In3PAsSb (#8) / PBEsol / density 5.426 g/cm^3 / average distance from each atom to its closest neighbor 2.610 Å / lattice constant a 14.45 Å / unit-cell edge length b 4.354 Å / c lattice constant 6.154 Å / conventional-cell β 115.2 deg